First-principles data

formula; symmetry; case; theory; remark; result
Ca2AgCuS2F2; P-4m2; -; GW (G0W0 from PBE); -; calculated band-gap energy 2.18 eV
GaCoSrO6; No. 149; -; r²SCAN; -; cell volume per atom 13.0 A^3/atom
Ni2WSi3; No. 26; -0.75% biaxial strain parallel to (100); PET-OMAD-S (machine-learned potential); -; "energy relative to the unstrained structure 1.045 meV per atom; mean in-plane stress (negative in compression) -1.703 GPa"
Zn2Cr4CO; No. 164; -; MVS; "not the ground state; doubtful"; calculated band-gap energy 0.00 eV
AlTi; C2/m; -; LDA; -; density of states within about 0.2 eV of the Fermi energy 1.020 states/eV per atom
GaCuSiSe4; No. 39; -; HSE06; doubtful: it includes the strain energy of another functional's geometry; energy relative to the I-4 ordering 46.60 meV per atom
Pt2SnHfS8; No. 12; -; HSE06; -; calculated band-gap energy 1.46 eV
AgCo4Nb3; No. 156; -; PBEsol+DMFT; -; "largest screened d-shell local moment in the paramagnetic phase 1.056 Bohr magnetons; largest instantaneous d-shell magnetic moment 1.744 Bohr magnetons; m*/m_band 2.002"
ordered Mn2Ga0.5Al0.5; No. 65; -; LDA; doubtful: it includes the strain energy of another functional's geometry; ΔH_f -0.22 eV/atom
PdO2F; No. 20; -; r²SCAN; -; "unit-cell edge length a 5.637 Å; lattice constant b 6.443 Å; c-axis length 5.063 Å; calculated density 5.686 g/cm³; mean NN distance 1.672 Å; min. O–1NN distance 1.316 Å"
Ga12AuPtSr2; No. 139; +3% (100) biaxial strain, out-of-plane dimension fixed; r²SCAN; -; "density of states within about 0.4 eV of the Fermi energy 0.287 states/eV per atom; energy relative to the unstrained structure 17.20 meV per atom; mean in-plane stress (negative in compression) 4.283 GPa"
C6H10BrNO2; No. 2; -; rVV10; without LO-TO splitting; maximum zone-center phonon frequency (no LO-TO splitting) 3224 1/cm
Sn6NiPd; No. 2; -; SOGGA; doubtful: it includes the strain energy of another functional's geometry; ΔH_f -0.21 eV/atom
GaAuS2; No. 122; -; LDA; -; cell volume per atom 20.5 A^3/atom
GaInS3; No. 36; ε_[001] = -0.5%, uniaxial; r²SCAN+D3(BJ); -; CBM effective mass 0.24 mₑ
BaSr2AlO4F; I4/mcm; -1.6% biaxial strain in the (110) plane; r²SCAN; -; "directionally averaged hole effective mass (harmonic mean) 1.833 mₑ; energy relative to the unstrained structure 5.105 meV per atom; mean in-plane stress (negative in compression) -3.536 GPa"
PbCo2Nb; No. 225; in the unit cell of NbCo2Sn; LDA; -; "density of states within about 0.2 eV of the Fermi energy 1.254 states/eV per atom; mean carrier speed at the Fermi energy 1.665 10⁵ m/s; spin polarization near the Fermi level -49.59 %; maximum atom-resolved spin moment 0.549 Bohr magnetons"
Sn2Mg3S2Te3; No. 160; -; rMGGAC; doubtful: the gap is so narrow that the bands may be crossed or inverted; calculated smallest direct gap 1.102 eV
Al2Mo5C2N; No. 166; external pressure of 5 GPa; r²SCAN; -; ΔV/V -2.131 %
LiBaOH; P4/nmm; -; GGA-PBEsol; -; directionally averaged hole effective mass (harmonic mean) 0.903 mₑ
In2ZnPdIr2Ti3; No. 38; -; r²SCAN; -; ΔH_f -0.62 eV/atom
Zr2W2N3; C2/m; -; r²SCAN+SOC; -; density of states within about 0.2 eV of the Fermi energy 0.245 states/eV per atom
PbSi5CGe5; No. 156; -; MN12-SX; -; density of states within about 0.4 eV of the Fermi energy 0.113 states/eV per atom
TiMg2GeO6; No. 12; -; HSE06; -; cell volume per atom 9.4 A^3/atom